Compound; Space group; experiment; Functional; Result
Ca4CdO5; I4/m; -; r²SCAN; "density 4.31 g/cm³; energy above competing phases 0 meV/atom; cohesive energy 5.20 eV/atom"
CLaN2Zr2; P-3m1; -; r²SCAN; "density 7.08 g/cm³; energy above competing phases 31 meV/atom; cohesive energy 6.92 eV/atom; states at Fermi level 0.22 per eV per atom"
Rb3Sc3PoSe5; Cm; -; r²SCAN; "density 4.73 g/cm³; energy above competing phases 19 meV/atom; cohesive energy 4.15 eV/atom"
Li2WMoAl4; P4/mmm; -; r²SCAN; "density 5.62 g/cm³; energy above competing phases 222 meV/atom; cohesive energy 3.92 eV/atom; states at Fermi level 0.32 per eV per atom"
cubic Cl3MgRb; -; Cl3MgRb (6H, P63/mmc): density = 2.77 g/cm³ (single crystal); r2SCAN+rVV10; "density 2.93 g/cm³; energy above competing phases -8 meV/atom; cohesive energy 3.61 eV/atom"
Co4Pt5; I4/mmm; -; r²SCAN; "density 16.42 g/cm³; energy above competing phases 38 meV/atom; cohesive energy 5.36 eV/atom; states at Fermi level 0.60 per eV per atom"
KSc6Se3Te6; P-31m; -; r2SCAN+rVV10; "density 4.48 g/cm³; energy above competing phases 62 meV/atom; cohesive energy 4.65 eV/atom; states at Fermi level 0.28 per eV per atom"
La17ScSi18Zn18; P-62m; -; r²SCAN; "density 5.63 g/cm³; energy above competing phases 18 meV/atom; cohesive energy 4.06 eV/atom; states at Fermi level 0.55 per eV per atom"
O3SnTi; I4/m; -; r2SCAN+U; density 4.93 g/cm³
CdZn3Be4Se8; P-42m; -; r²SCAN; "density 4.94 g/cm³; energy above competing phases 46 meV/atom; cohesive energy 3.39 eV/atom"
LiNb2S4; Pnnm; -; r2SCAN+rVV10; "density 4.29 g/cm³; energy above competing phases -2 meV/atom; cohesive energy 5.35 eV/atom; states at Fermi level 0.38 per eV per atom"
HgMnO6Te; P312; -; r²SCAN; density 7.19 g/cm³
KSr3Ir2Ta2O12; P42/n; -; GGA-PBEsol; "density 8.31 g/cm³; energy above competing phases 15 meV/atom; states at Fermi level 0.42 per eV per atom"
La2N6Ta2Th; I4/mmm; -; r²SCAN; "density 9.65 g/cm³; energy above competing phases -15 meV/atom; cohesive energy 6.98 eV/atom; states at Fermi level 0.32 per eV per atom"
1T-TiS2; P-3m1; density = 3.28 g/cm³; optB86b-vdW; "density 3.29 g/cm³; energy above competing phases -17 meV/atom"
Ba2Ca2Cu2Ga2O6SSe; Pmma; -; r²SCAN; "density 5.75 g/cm³; energy above competing phases 78 meV/atom; cohesive energy 4.93 eV/atom"